Calculated properties

Compound	Space group	System	Theory	Remark	Surface energy relative to the bulk and H2 molecules [J/m²]
α-Sn	Fd-3m	(110) surface, 9.4 Å film, hydrogen-capped	PBEsol+D3(BJ)	doubtful: it includes the strain energy of another functional's geometry	0.593